Crystal	Space group	Case	Theory	Remark	Result
cubic GaAs	-	Hᵢ–Mg_Ga, charge -1, spin 1/2, about Cs symmetry, nucleus: As with 1 H at 1.71 Å, 3 Ga at 2.45 to 2.57 Å and 1 Mg at 2.58 Å, 1.71 Å from the atom with the most spin	DFT-HSE06	this charge is never the stable one; not fully relaxed	⁷⁵As NQCC 112 MHz; asymmetry parameter η 0.80; atomic spin population (Voronoi partitioning) 0.129 electrons; integrated s spin density inside the atomic PAW sphere 0.025 electrons; net p-electron spin within the atom's projector augmented-wave sphere 0.012 electrons; d contribution to the site's PAW-sphere spin magnetisation 0.020 electrons
amorphous In-Zn oxide (In:Zn = 1:2)	-	O atom (bonded to 2 In and 2 Zn; 2.94 Å from the defect) at an O vacancy (charge +2; the missing O was bonded to 2 In and 2 Zn; nearest metals In at 2.2 Å, Zn at 2.2 Å, In at 2.3 Å, Zn at 2.8 Å and Zn at 3.4 Å)	HSE06 on r2SCAN geometries	such values missed their lab check; a learned potential made the glass	¹⁷O NMR quadrupolar coupling parameter C_Q -3.49 MHz
β-Si₃N₄ (0001) surface without adsorbates	-	As atom (bonded to 3 H, and to Si of the surface) of intact adsorbed AsH3, adsorbate coverage of 0.67 per nm²	r2SCAN ΔSCF on r2SCAN+rVV10 geometries	not checked against measurements; the surface is metastable, as it has a lower form; at best metastable, as a reacted form is lower	arsenic 3d5/2 core-electron binding energy shift (ΔCEBE) from As bonded to 3 H in gaseous AsH₃ 0.32 eV; initial-state part of BE(As 3d5/2) − BE(3d5/2 of As bonded to 3 H in AsH₃ gas) 2.24 eV; core-hole screening part of the As 3d5/2 CLS relative to As coordinated to 3 H in an isolated AsH₃ molecule -1.92 eV
HfO₂(1̄11) (monoclinic, fluorinated, F coverage 18.3 nm⁻²)	-	surface Hf atom (bonded to 4 F and 4 O; 2.2 Å below the adsorbate-free surface's top heavy atom) beside intact adsorbed WF6, adsorbate coverage of 0.76 per nm²	PBEsol ΔSCF on r2SCAN+rVV10 geometries	its lab check passed, but had no case like this; the surface is metastable, as it has a lower form; a bond of the surface opens; less sure for a transition metal in a compound	XPS chemical shift of Hf 4f7/2 from the substrate component 0.97 eV
the aqueous oxidation of the Si-H bond of Si(SiH3)(OH)2-H (a cluster model of silicon) by ClO⁻	-	3 further explicit waters, etchant at 1 mol/L, multistep oxidation	ωB97M-V/SMD//B3LYP-D4	this method missed its lab check; the change with temperature is unreliable; only the oxidant's O transfer was searched, and its Cl transfer may be much faster	Gibbs free energy barrier at 80 °C (largest rise from the reactants or any preceding minimum) 78.5 kJ mol⁻¹; log10 of the Eyring rate constant per bond (s⁻¹) at 80 °C and 1 M etchant 1.2
C-doped GaP (F-43m, 7.7×10²⁰ cm⁻³, 3.12% of P sites substituted)	-	periodic charge-neutral doping, pristine r2SCAN lattice constants, SOC not included	LAK on r2SCAN geometries	the same calculation in HSE06 missed its lab check	hole optical effective mass 0.498 m₀; unscreened plasma energy ħω_p 1.46 eV
amorphous indium gallium zinc oxide with an atomic ratio of In:Ga:Zn = 10:1:1	-	In atom (bonded to 5 O; to 6 O without the defect; 2.66 Å from the defect) at an O vacancy (charge +2; the missing O was bonded to 4 In; nearest metals In at 2.1 Å, In at 2.4 Å, In at 2.4 Å, In at 2.7 Å and In at 3.6 Å)	DFT-r2SCAN	not checked against measurements; a learned potential made the glass; without the cell's charged background, about 0.2 eV higher per unit of positive charge; with the core hole its sign may differ	initial-state In 1s core-level binding energy shift relative to the In average in the defect-free film 0.20 eV; initial-state In 1s core-level binding energy shift relative to the same atom in the defect-free structure 0.25 eV
B monomer on Ru(101̄0)	-	-	DFT-PBEsol	the same calculation in r2SCAN+rVV10 missed its lab check on barriers	activation energy for adatom hopping along the easiest direction 0.817 eV; ΔE_hop, second easiest direction 1.134 eV
pristine tantalum (110) substrate	-	surface Ta atom (bonded to 2 H and 10 Ta, and to 2 C of the adsorbate; 0.2 Å above the adsorbate-free surface's top heavy atom) beside reacted C2H4 (split into C2H2 (on Ta) and 2 × H (on Ta)), adsorbate coverage of 0.81 per nm²	r2SCAN ΔSCF on r2SCAN+rVV10 geometries	other products may be lower	Ta 4f7/2 core-level binding energy relative to EF (calibrated against one experimental peak) 22.39 eV; XPS chemical shift of Ta 4f7/2 from the substrate component 0.82 eV; Ta 4f7/2 initial-state shift vs. the substrate line 0.79 eV; final-state contribution to the Ta 4f7/2 core-level shift relative to the substrate peak 0.03 eV
hydroxylated α-Al₂O₃(0001) surface with 15.3 bridging OH groups per nm²	-	C atom (in C10H14IrO4; bonded to O and 2 C; C-O 1.28 Å, C-C 1.40 to 1.50 Å; one of 2 alike) of the adsorbed product of the step O-H* + Ir(acac)3 → O-Ir(acac)2* + Hacac, adsorbate coverage of 0.73 per nm²	PBEsol ΔSCF on r2SCAN+rVV10 geometries	not checked against measurements; the product may have lower forms; less sure, as electrons probably drifted into a level that the hole pulls down	core-level C 1s binding-energy shift (relative to C bonded to O and 2 C in gaseous Ir(acac)3) -1.09 eV
Ge	P6₃/mmc	N on Ge's site at the I3 (T2) stacking fault on (0001), defect charge of +1	PBEsol on rescaled r2SCAN geometries (VASP)	not checked against measurements; the charge may not stay on the guest	E_seg at the site nearest the fault plane, negative for binding -0.009 eV; segregation energy on the site near the fault that is lowest in r2SCAN but not in this method, negative if bound -0.002 eV
hydroxyl-terminated hexagonal La₂O₃(0001) with a surface OH density of 10.0 nm⁻²	-	C atom (bonded to H and 2 C; one of 5 alike) of intact adsorbed aniline, adsorbate coverage of 0.83 per nm²	r2SCAN+rVV10	one of several forms of this termination; the surface is metastable, as it has a lower form; a bond of the surface opens	d(C–H) 1.09 Å; minimum C–C bond length 1.39 Å; longest C–C bond 1.40 Å; z coordinate relative to the highest non-hydrogen atom of the slab without adsorbate 2.1 Å
(2×1)-reconstructed Si(100) surface with one Si–OH and one Si–H per dimer, all Si–OH on the same side of the row	-	intact adsorbed HexSH, adsorbate coverage of 0.85 per nm²	r2SCAN on r2SCAN+rVV10 geometries	the surface is metastable, as it has a lower form	adsorption-induced vacuum level shift ΔE_vac (relative to the surface without adsorbate) -0.05 eV
Co(iPr-amd)2 adsorbed on Si-terminated CoSi2(111) precovered with 6.1 H per nm²	-	1.49 nm² cell, iPr-amd: N,N'-diisopropylacetamidinate	rev-vdW-DF2	-	net Bader charge of the adsorbate -0.84 e; work function change upon adsorption, ΔΦ -1.38 eV; ω_max of the adsorbate (harmonic) 3085 cm⁻¹
polar orthorhombic (Pca21) HfO2 with Er on 6.25% of the cation sites and compensating vacancies on 1.56% of the O sites	-	(111) film at +2% biaxial strain, one quasi-random Hf30Er2O63 cell, uniform polarization reversal with oxygen crossing the cation planes, through Pbcm	r2SCAN+rVV10	-	average relative displacement of anions and cations on polarization reversal 0.753 Å; average dynamical charge per anion along the switching path -2.03 e
short-circuited TiN(111)/Al₀.₆₇Sc₀.₃₃N(0001)/TiN(111) capacitor with a wurtzite film and Ti-terminated electrodes	-	8 cation planes thick, ordered alloy with zigzag chains of the rarer cation, rock-salt TiN strained to fit the film, single domain, with In in place of all the outermost cations at its top interface	PBEsol on r2SCAN+rVV10 geometries	not checked against measurements; the electrode is strained by up to 5.6%; an interface reacted	interface-averaged electron Schottky barrier in the up-polarized state minus that in the down-polarized state -0.87 eV; energy of the up-polarized state relative to the down-polarized state -2.10 J m-2
gaseous TiCpH2	-	name: (cyclopentadienyl)dihydridotitanium	binary-encounter-Bethe (BEB) theory on G0W0 levels//ωB97X-D3(BJ)	not checked against measurements	Maxwellian-averaged ionization rate coefficient at an electron temperature of 2 eV 7.1e-16 m³/s; Maxwellian-averaged ionization rate coefficient at an electron temperature of 3 eV 4.9e-15 m³/s; Maxwellian-averaged ionization rate coefficient at an electron temperature of 5 eV 2.8e-14 m³/s; Maxwellian-averaged ionization rate coefficient at an electron temperature of 10 eV 1.3e-13 m³/s
As2Se3	C2/m	Nb on As's site, on the 4i site with 6 Se neighbours at a mean 2.68 Å	DD-RSH-CAM	less sure for a partly filled d or f shell; a charge may not be stable; this method missed its lab check	(-1/-2) thermodynamic transition level above the valence band edge 0.93 eV; (-1/-2) thermodynamic transition level below the conduction band edge 0.00 eV
amorphous In-Ga-Zn oxide (In:Ga:Zn = 4:1:1)	-	In atom (with a share of the trapped electrons; neighbours O at 2.08, 2.18 and 2.32 Å; H at 2.19 Å; nearest metal In at 2.90 Å; 1.64 Å from the defect) at an O vacancy holding one H (charge -1; as H on metal; the missing O was bonded to 4 In; nearest metals In at 1.6 Å, In at 2.0 Å, In at 2.3 Å, In at 2.7 Å and In at 3.8 Å)	DFT-r2SCAN	such values missed their lab check, which had only other elements; a learned potential made the glass; it may ionize in a larger cell; metals trap two of the electrons, and in HSE06 such forms are almost never as stable as charge +1	quadrupole coupling constant C_Q of ¹¹⁵In -265 MHz; electric field gradient asymmetry parameter 0.62
amorphous indium gallium zinc oxide with an atomic ratio of In:Ga:Zn = 1:3:6	-	Ga atom (bonded to 5 O; 2.77 Å from the defect) at interstitial H (charge -1; as a hydroxyl; nearest metals Ga at 2.5 Å, Zn at 2.7 Å, Ga at 2.8 Å, Zn at 2.9 Å and In at 2.9 Å)	HSE06 on r2SCAN geometries	such values missed their lab check; a learned potential made the glass; metals trap two of the electrons, and in HSE06 such forms are almost never as stable as charge +1; includes a lasting rearrangement of the glass	⁷¹Ga QCC (C_Q) 24.9 MHz
initially bare Ir(100), after adsorbing 6.8 O per nm²	-	removal of one surface atom as IrO3(g), 1.18 nm² cell	RPBE//r2SCAN+rVV10	not checked against measurements; an upper bound	lowest-energy removal cost among the sites examined, any ligands taken off the surface 4.64 eV
vacuum-separated ZrO₂ (210) slab containing 8 cation planes and constructed from the antipolar orthorhombic structure (space group Pbca)	-	top and bottom surfaces each with 6 H₂O added per 74 Å², Miller indices of the 10.1 × 5.3 × 5.1 Å cell	r2SCAN+rVV10	not checked against measurements	interlayer relaxation between cation layers 1 and 2 relative to the bulk (numbered from the surface, averaged over both faces) 2.8 %; interlayer relaxation between cation layers 2 and 3 relative to the bulk (numbered from the surface, averaged over both faces) -1.5 %; interlayer relaxation between cation layers 3 and 4 relative to the bulk (numbered from the surface, averaged over both faces) 1.7 %; interlayer relaxation between cation layers 4 and 5 relative to the bulk (numbered from the surface, averaged over both faces) -0.7 %
antipolar orthorhombic Pbca HfO₂ with a holmium cation fraction of 6.25% and a compensating oxygen-vacancy concentration of 1.56% of O sites	-	relaxed lattice parameters and positions (zero stress), one Hf₃₀Ho₂O₆₃ SQS, no configurational averaging	DFT-r2SCAN	not checked against measurements; 4f levels left out	theoretical E_gap (counting any defect levels) 4.4 eV
unsupported w-AlN(0001) film (P6_3mc, 2 cation layers)	-	2×2 cell, adsorbates: OH⁻ (positive face) and H⁺ (negative face), coverage 3 per 33 Å² on each face	r2SCAN+rVV10	not checked against measurements; it may have no barrier to the lower form; only metastable	effective CN in cation plane 1, counted from the surface toward which the polarization points 3.9; effective CN in cation plane 2, counted from the surface toward which the polarization points 3.9
gaseous ZnMeBr	-	name: bromo(methyl)zinc	binary-encounter-Bethe (BEB) theory on Hartree-Fock orbitals with an ωB97M-V threshold	not checked against measurements	electron-impact TICS at 12 eV 0.608 Å²
α-quartz GeO2	P3121	Al on Ge's site next to Si on Ge's site, charge -1, C1 symmetry, local vibrational mode: the 5th highest of 11, in a phonon gap	DFT-r2SCAN	-	proportion of the vibrational mode's kinetic energy localised on the silicon of the defect 0.36; kinetic energy distribution (KED) fraction for the most strongly contributing of 3 O atoms located 1.64 Å from the defect Si 0.23; mode kinetic energy fraction on O at 1.64 Å from the defect Si atom (2nd highest value among 3 such neighbors) 0.10; kinetic energy distribution (KED) fraction for the 3rd most contributing of 3 O atoms located 1.64 Å from the defect Si 0.09; kinetic energy distribution (KED) fraction for one germanium atom in the vicinity of the defect 0.08; modal KE fraction (O neighbour, 1.59 Å from defect Si) 0.02
reaction of Ni(CH₂CHCH₂)₂ with CH₃SH to form Ni(CH₂CHCH₂)(CH₃S) and CH₃CHCH₂ in the gas phase	-	-	PBE0-D3(BJ)//ωB97X-D3(BJ)	the same calculation in ωB97M-V missed its lab check on transition metals' reaction enthalpies	ΔrH(298 K) 10.7 kJ mol⁻¹
pristine cobalt (0001) substrate	-	C atom (in CO; bonded to O, and to 3 Co of the surface) of the adsorbed product of the step Mo(CO)6 → Mo(CO)5* + CO*, adsorbate coverage of 1.19 per nm²	r2SCAN ΔSCF on r2SCAN+rVV10 geometries	its lab check passed, but had no case like this; the product may have lower forms	C 1s core-level binding energy relative to EF (calibrated against one experimental peak) 285.24 eV
RhSi	P2₁3	added Si atom, on a Rh site, having kicked out the Rh atom	RPBE + defect scattering theory	not checked against measurements; only the initial slope, as a whole at.% may add far less; may not be converged with the cell's size; a host atom left its site as it relaxed	dilute-limit defect resistivity per at.% 549 μΩ cm per at.%
the reaction Rh(C2H4)2(acac)* → Rh(C2H4)(acac)* + C2H4* on Rh(211) precovered with 5.6 CH3 per nm²	-	1.78 nm² cell, acac: acetylacetonate	harmonic transition-state theory on RPBE//rev-vdW-DF2	DFT didn't follow the whole path; may be too fast, as any rise to the separated fragments isn't counted; the reactant is unbound in this method, so this means little	log10(k1/s⁻¹), forward step, T = 200 °C 8.4; log10(k1/s⁻¹), forward step, T = 300 °C 9.2; log10(k1/s⁻¹), forward step, T = 400 °C 9.8
amorphous In-Ga-Zn oxide (In:Ga:Zn = 3:2:1)	-	H atom (neighbours Ga at 1.64 Å (which has 4 O), Zn at 1.68 Å (3 O); nearest O at 2.43 and 2.59 Å) at an O vacancy holding one H (charge 0; as H on metal; the missing O was bonded to 1 In, 1 Ga and 2 Zn; nearest metals Zn at 1.9 Å, Ga at 1.9 Å, Zn at 2.4 Å, In at 2.4 Å and Ga at 2.6 Å)	LAK on r2SCAN geometries	not checked against measurements; a learned potential made the glass; this form is never the stable one in HSE06	one-third of the trace of the ¹H hyperfine tensor 15.8 MHz; smallest-magnitude eigenvalue of the ¹H hyperfine matrix 12.4 MHz; ¹H A-tensor principal value (middle by absolute value) 13.6 MHz; largest-magnitude eigenvalue of the ¹H hyperfine matrix 21.4 MHz
TiN(001)/m-ZrO₂(010)/TiN(001) (+5.5 O/nm²)	-	Ti atom (bonded to 1 O at 2.05 Å and 5 N at 2.08 to 2.15 Å; bonded to the added O; 4.2 Å into the electrode from the electrode's other outer plane) at interstitial O (2.4 Å into the electrode from the electrode's outer plane) in a stack	LAK ΔSCF on r2SCAN geometries	atoms' shifts narrowly missed their lab check; one small model of the interface; includes a wider rearrangement of the stack; atoms move off their sites	Fermi-level-referenced Ti 2p3/2 binding energy (calibrated with one measured line) 455.01 eV; Ti 2p core-level shift (CLS) referenced to the mean binding energy within the electrode in the absence of the defect 0.09 eV